compound & space group & method & remark & formation energy [eV per atom] \\
\hline
ScGa2Al2N5 & C2/m & DFT (LDA) & - & -1.24 \\
orthorhombic Ba2CaTi3O9 & Cmm2 & DFT-PBEsol & - & -3.22 \\
trigonal Y2Al3BN6 & P3m1 & RPBE & doubtful: it includes the strain energy of another functional's geometry & -0.96 \\
orthorhombic BiNbO4 & Pmn21 & SevenNet-0+D3(BJ) (machine-learned potential) & doubtful: it relaxed to a cell whose proportions differ from the given one's by over 8% & -1.99 \\